According to r2SCAN+D3(BJ), the hafnium vanadium nitride HfV3N4 (space group Pm-3m, #221) has a ΔE_f of -1.32 eV atom⁻¹.
At the BEEF-vdW level, intermetallic Sc6IrCo5(010) (space group Cmmm, #65) (19.7 Å thick) shows a net spin moment of 0.13 μB/atom.
According to EAM (force field), the (010) surface of FePd6Au5 (space group Cmmm) (6.0 Å film) has a surface energy σ of 1.34 J/m².
At the SevenNet-0 (machine-learned potential) level, Cu2CdSiO4 (space group Pmn21, #31) shows a cell volume per atom of 12.4 A^3/atom.